Simulation summary

1. orthorhombic Mo2TaTe5I (No. 59): r²SCAN+rVV10 net magnetization 0.00 Bohr magnetons per atom
2. Mo3In (Pm-3n): r²SCAN net magnetization 0.00 Bohr magnetons per atom
3. trigonal KTi3N4 (potassium titanium nitride) (No. 156): r²SCAN net magnetization 0.00 Bohr magnetons per atom
4. orthorhombic GaBe2HgCuTe5 (No. 20): r²SCAN+rVV10 net magnetization 0.00 Bohr magnetons per atom
5. triclinic Ti4Ge7MoF32 (No. 1): r²SCAN+U+rVV10 (remark: the magnetic order is undecided) net magnetization 0.09 Bohr magnetons per atom
6. orthorhombic Mn-Co-Sn compound MnCo2Sn3 (No. 65): r²SCAN net magnetization 0.00 Bohr magnetons per atom
7. rhombohedral Ta6Au2C3 (tantalum gold carbide) (No. 166): r²SCAN net magnetization 0.00 Bohr magnetons per atom
8. SrNb2O4 (Pmm2): r²SCAN net magnetization 0.00 Bohr magnetons per atom